DFT results

Br1 Cl1 Cs1 Cu2 I1 in P2₁/m, #11 | r²SCAN+rVV10 | electron occupation of the 5p subshell per cesium atom: 6.0 | normalized first moment of the occupied Cs 5p projected density of states about the VBM: -8.33 eV | electron occupation of the 3d subshell per copper atom: 9.9 | normalized first moment of the occupied Cu 3d projected density of states about the VBM: -1.32 eV | electron occupation of the 5p subshell per iodine atom: 5.4 | normalized first moment of the occupied I 5p projected density of states about the VBM: -3.57 eV
Cs4MnF6 in R-3c | r²SCAN+U | in-plane electron effective mass m*ab: 0.52 m0 | electron m* (∥ c): 0.50 m0
Cu3 Ni4 O12 Zn1 in Im3̄, #204 | r²SCAN+U | real dielectric function ε1(633 nm): 2.1 | Im(ε) at 633 nm: 7.6
Ag1 O3 Pt1 in R3̄, #148 | r2SCAN meta-GGA | real dielectric function ε1(633 nm): 3.7 | Im(ε) at 633 nm: 2.2